{"compound": "ZnHf4InC2", "space_group": "P-6m2", "method": "SCAN+rVV10", "remark": "doubtful: it includes the strain energy of another functional's geometry", "ΔHf [eV/atom]": -0.7}